Calculated properties

## F-terminated amorphous HfO₂ (6.7 F nm⁻²), reaction F* + Hf(NMe2)4 → NMe2* + HfF(NMe2)3 (Hf(NMe2)4 = tetrakis(dimethylamido)hafnium), supercell area of 1.19 nm²
rev-vdW-DF2//r2SCAN+rVV10 results
remark: r2SCAN+rVV10 missed its lab check on barriers; crowded by its periodic images; one patch of a glass that a learned potential made; the slab has a lower form
activation barrier from the adsorbed state: 0.56 eV
transition-state level, with the zero of energy at the separated reactants: -1.74 eV